Computed values

Calculations on AlHF adsorbed on the ZrAl3(110) surface, D0₂₃ structure, Al-terminated with rev-vdW-DF2 yield a shortest Al-Zr distance (adsorbate Al, surface Zr) of 2.79 Å, a nearest-neighbour distance from adsorbate Al to surface Al of 2.84 Å, a shortest F-Al distance (adsorbate F, surface Al) of 1.88 Å, an Al–F bond length in the adsorbate of 1.87 Å and an Al–H bond length in the adsorbate of 1.60 Å.